Computed values

compound; case; method; remark; result; measured
CaHfO3/LaGa0.75In0.25O3 on SrTiO3(001); -; a dielectric-dependent hybrid + SOC; -; "band offset VBM(CaHfO3) − VBM(LaGa0.75In0.25O3) -0.413 eV; calculated energy gap of CaHfO3 6.712 eV; calculated energy gap of LaGa0.75In0.25O3 5.604 eV"; -
interfacial Cl_i in GeO2/Ge(111); 1.79×10¹⁴ per cm²; HSE06; "another sort of site lies lower; a nearly equal site gives another shift; includes band bending; an idealized interface; this method failed its lab check"; dopant-induced potential step at the GeO2/Ge interface (positive when GeO2 bands rise relative to Ge) 0.62 eV; -
V2C contact to AlN(10-10); -; r2SCAN; -; specific interfacial energy 2.82 J/m2; -
FeB4 contact to GaN(000-1); -; r2SCAN; -; specific interfacial energy 1.76 J/m2; -
Fm-3m Al(111)/P6_422 TaSi2(0001); -; r2SCAN+rVV10; -; "ideal work of separation 3.30 J/m2; shortest interfacial contact distance 2.72 Å; work function difference (Al minus TaSi2) -0.21 eV"; -
Mo(110) on AlN(11−20) (wurtzite structure); -; r2SCAN+rVV10; this method failed its lab check; "ideal work of separation 2.56 J/m2; work of adhesion (limited to the metal's work of cohesion) 2.56 J/m2; Young–Dupré contact angle 104 deg"; -
NiSb2 contact to AlN(000-1); -; r2SCAN; -; specific interfacial energy 2.03 J/m2; -
substitutional Sn on Ge or Si sites at the Si0.5Ge0.5/Ge(001) interface; 1.55×10¹⁴ per cm²; HSE06; the alloy is an ordered stand-in; "energy with respect to the main interfacial site when replacing Ge in the germanium interior 0.02 eV; substitutional impurity energy in the third atomic plane of germanium, referenced to the principal interface site 0.01 eV; ΔE (substituting for Ge in Ge atomic layer 2, relative to the main interface site) 0.00 eV; E_rel (Si site, Si0.5Ge0.5 interior, main interface site = 0) 0.02 eV"; -
Ti4P3 contact to β-Ga2O3(100); -; r2SCAN; -; specific interfacial energy -1.79 J/m2; -
crystalline Sc3Zr deposited on a-HfO2, with 4.5 interfacial O atoms per nm²; -; r2SCAN with HSE06 band edges; "a learned potential made the glass; doubtful"; hole Schottky barrier 4.567 eV; -
P2_1/c BaO2H2(001)/P-1 HfZrO4(101) [baddeleyite (-101)]; -; r2SCAN+rVV10; -; "ideal work of separation 1.35 J/m2; shortest interfacial contact distance 1.48 Å; interfacial dipole -1.59 eV"; -
F-43m ZnSe(100)/Fm-3m MnSe(100) heterojunction; -; r2SCAN+rVV10 with HSE06 band edges; -; "band offset VBM(ZnSe) − VBM(MnSe) -0.42 eV; band offset CBM(ZnSe) − CBM(MnSe) -0.28 eV"; the interface of MnSe with ZnSe: valence band offset = 0.17 eV (in size)
Immm Rb2PtS2(011)/Imma Zn2SnO4(010) [spinel (110)] heterojunction; -; r2SCAN+rVV10 with HSE06 band edges; -; "band offset VBM(Rb2PtS2) − VBM(Zn2SnO4) 1.34 eV; band offset CBM(Rb2PtS2) − CBM(Zn2SnO4) 0.93 eV"; -
R-3 Y6WO12(11-20)/Fm-3m K2O(111) heterojunction; -; r2SCAN+rVV10 with HSE06 band edges; -; "band offset VBM(Y6WO12) − VBM(K2O) -1.68 eV; band offset CBM(Y6WO12) − CBM(K2O) -0.48 eV"; -
β-AlGaO3/β-AlIn0.25Ga0.75O3 on β-Ga2O3(001); -; a dielectric-dependent hybrid + SOC; -; "band offset CBM(β-AlIn0.25Ga0.75O3) − CBM(β-AlGaO3) -0.376 eV; calculated energy gap of β-AlGaO3 6.044 eV; calculated energy gap of β-AlIn0.25Ga0.75O3 5.706 eV"; -
largely disordered AgMg deposited on a-HfO2, with 7 interfacial O atoms per nm²; -; r2SCAN; a learned potential made the glass; work function of the separated electrode 3.943 eV; -
Pmn2_1 Cu2MgSiS4(010)/C2/c BiVO4(110); -; r2SCAN+rVV10; -; "ideal work of separation 0.39 J/m2; shortest interfacial contact distance 1.99 Å; interfacial dipole 0.60 eV"; -
P-4m2 AlInAs2(112) [zincblende (110)]/Fm-3m K2SiF6(110) heterojunction; -; r2SCAN+rVV10 with HSE06 band edges; -; "band offset VBM(AlInAs2) − VBM(K2SiF6) 6.93 eV; band offset CBM(AlInAs2) − CBM(K2SiF6) -1.88 eV"; -
P6_3/mmc Zr(10-10)/I4/mmm CaO2(001); -; r2SCAN+rVV10; this method failed a lab check: work of separation; ideal work of separation 11.78 J/m2; -
NiAs on InP(001); -; r2SCAN with HSE06 band edges; "this method failed a lab check: a barrier's change between two contacts on one III–V crystal; this method failed a lab check: a barrier's change between two nitrides or other such compounds on Si or Ge"; "electron Schottky barrier 0.32 eV; hole Schottky barrier 1.01 eV"; -
Pd(111)–BaO(110) (rock salt type) interface; -; r2SCAN+rVV10; -; interfacial distance 2.32 Å; -
P63/mmc K3Bi(0001) on R-3c Al2O3(01-12); -; r2SCAN+rVV10 with HSE06 band edges; -; "band offset VBM(K3Bi) − VBM(Al2O3) 4.59 eV; band offset CBM(K3Bi) − CBM(Al2O3) -3.44 eV"; -
R-3m KPrS2(10-14) on R3m BaTiO3(11-20); -; r2SCAN+rVV10; -; "ideal work of separation 0.76 J/m2; shortest interfacial contact distance 2.39 Å; interfacial dipole 0.11 eV"; -
Fm-3m Pb(110)/Cc Cu2SiS3(010); -; r2SCAN+rVV10; -; "shortest interfacial contact distance 2.73 Å; interfacial dipole -1.27 eV"; -